Simulation summary

PdRh2 [#164], Zn-on-Pd substitution, on 1 of 9 sublattice sites | r²SCAN+SOC | DOS within ~0.4 eV of E_F 1.413 states/eV per atom
C2NZr6 [#136] | DFT-HSE06 | DOS within ~0.4 eV of E_F 0.450 states/eV per atom
AlFe4Si3 [#123], neutral Fe monovacancy, 32 atoms per supercell | DFT (LDA) | DOS within ~0.4 eV of E_F 0.598 states/eV per atom
TaNi6Zn [P4/mmm], W substituting for Ta, 1 in 4 | DFT-r2SCAN | DOS within ~0.4 eV of E_F 0.700 states/eV per atom
Fe6Ge2P [#189] | DFT-PBEsol | DOS within ~0.4 eV of E_F 0.837 states/eV per atom | spin polarization near E_F -75.10 % | largest local magnetic moment (spin contribution) 2.263 Bohr magnetons
Rh2SiTi [#139], neutral Ti-on-Si antisite, 32 atoms per supercell | DFT-HSE06 | DOS within ~0.4 eV of E_F 0.267 states/eV per atom
ordered In1.5Al0.5NAs [#6], neutral As-on-In antisite (site 2 of 6), 32 atoms per supercell | DFT-PBEsol | DOS within ~0.4 eV of E_F 0.119 states/eV per atom
AgAl8Y2 [#123] | DFT-PBEsol | DOS within ~0.4 eV of E_F 0.352 states/eV per atom
niobium monoxide [#221] | GAM | DOS within ~0.4 eV of E_F 0.406 states/eV per atom
Ba6N6OOs2 [#148] | DFT-r2SCAN | DOS within ~0.4 eV of E_F 0.330 states/eV per atom | spin polarization near E_F 65.12 % | largest local magnetic moment (spin contribution) 0.460 Bohr magnetons
epsilon-dititanium nitride, Hf-on-Ti substitution, doped with 12.5% hafnium | DFT-HSE06 | DOS within ~0.4 eV of E_F 0.335 states/eV per atom
CaP2Pd4 [#136], La-on-Ca substitution, doped with 12.5% lanthanum | MS-B86bl | DOS within ~0.4 eV of E_F 0.507 states/eV per atom
Al3Ta5 [#65], In-on-Al substitution (next to 4 Al and 8 Ta), on 1 of 12 sublattice sites | r²SCAN+rVV10 | DOS within ~0.4 eV of E_F 0.552 states/eV per atom
MoSn5 [#140], neutral Mo-on-Sn antisite (9-fold site), 24 atoms per supercell | DFT-r2SCAN | DOS within ~0.4 eV of E_F 0.433 states/eV per atom
CNTa2 [#36] | DFT-r2SCAN | DOS within ~0.4 eV of E_F 0.498 states/eV per atom
GaSiZr4 [#97] | DFT (LDA) | DOS within ~0.4 eV of E_F 0.879 states/eV per atom
Si5CGe4 [Cm], Al substituting for Si (site 4 of 5), 1 in 20 | DFT-PBEsol | DOS within ~0.4 eV of E_F 0.115 states/eV per atom
Al2NiW [#225], Cu-on-Ni substitution, on 1 of 8 sublattice sites | DFT-r2SCAN | DOS within ~0.4 eV of E_F 0.708 states/eV per atom
Hf2NbTe6, neutral Te monovacancy (next to 1 Hf and 2 Nb) in a sheet, 27 atoms per supercell | optB88-vdW | DOS within ~0.4 eV of E_F 0.432 states/eV per atom
ordered Hf0.25Zr0.5Ti0.25N [#12] | optPBE-vdW | DOS within ~0.4 eV of E_F 0.386 states/eV per atom
Au3BaSi [#107], Pt-on-Au substitution (9-fold site), on 1 of 15 sublattice sites | DFT-r2SCAN | DOS within ~0.4 eV of E_F 0.400 states/eV per atom
Hf2Ni2Pd2Sb4Ti [#1], Ag-on-Ni substitution (site 1 of 2), on 1 of 6 sublattice sites | DFT-HSE06 | DOS within ~0.4 eV of E_F 0.262 states/eV per atom
Au2NiSc3 [#123], Cu-on-Au substitution, on 1 of 8 sublattice sites | r²SCAN+SOC | DOS within ~0.4 eV of E_F 0.674 states/eV per atom
beta-cobalt, Re on a lattice site, on 1 of 27 sublattice sites | WC | DOS within ~0.4 eV of E_F 1.306 states/eV per atom | spin polarization near E_F -41.46 % | net μ_spin per cell 36.32 Bohr magnetons | largest local magnetic moment (spin contribution) 1.593 Bohr magnetons